First-principles data

α-AlF3(01-12) + 1 AlF3, ligand transfer F* + Zn(acac)2 → acac* + ZnF(acac), which hands acac to the added Al atom (originally bonded to 5 F), 1.92 nm² surface cell | r2SCAN+rVV10 (remark: not checked against measurements) | energy of the most strongly bound state found relative to the separated reactants -2.96 eV